Computed values

formula, symmetry, case, functional, ΔEf [eV]
rhombohedral Al9Mg5, "R-3m, no. 166", "neutral aluminum on the magnesium site (Al_Mg) (16-fold site), 56-atom cell, Mg-rich", GGA-PBEsol, 0.38
Hf4IrZn3, Pmmm, "neutral Ir-on-Hf antisite (next to 8 Zn), 32-atom cell, from the pure elements", PET-OMAD-S (machine-learned potential), 0.33